Crystal, Symmetry, Functional, Result
Sr₂CaBiO₆, C2/m, HSE, magnitude of the largest O magnetic moment within atomic spheres 0.54 μB
AgCu₂O₂(SO₄)₂, C2/m, HSE, magnitude of the largest O magnetic moment within atomic spheres 0.87 μB; magnitude of the largest Cu magnetic moment within atomic spheres 0.79 μB